Formula	Case	Theory	Remark	²H quadrupole coupling constant C_Q [MHz]	Asymmetry parameter η of the electric field gradient tensor
amorphous InGaZnO4 of low density (5.24 g/cm³)	H atom (of a hydroxyl; nearest O at 0.975 and 2.34 Å; its O has Ga at 1.89 Å (which has 4 O), In at 2.31 Å (4 O)) at interstitial H (charge -1; as a hydroxyl; nearest metals Ga at 2.5 Å, In at 2.8 Å, Zn at 3.1 Å, Ga at 3.2 Å and Zn at 5.4 Å)	r2SCAN	such values missed their lab check, which had only other elements; a learned potential made the glass; it may ionize in a larger cell; metals trap two of the electrons, and in HSE06 such forms are almost never as stable as charge +1; includes a lasting rearrangement of the glass	0.271	0.04
non-crystalline In-Ga oxide of metal composition In:Ga = 3:1	H atom (of a hydroxyl; nearest O at 0.972 and 2.53 Å; its O has In at 2.15 Å (which has 6 O), In at 2.19 Å (5 O)) at interstitial H (charge -1; as a hydroxyl; nearest metals In at 2.6 Å, In at 2.6 Å, In at 3.2 Å, Ga at 3.2 Å and In at 3.3 Å)	HSE06 on r2SCAN geometries	such values missed their lab check, which had only other elements; a learned potential made the glass; it may ionize in a larger cell; metals trap two of the electrons, and in HSE06 such forms are almost never as stable as charge +1	0.286	0.04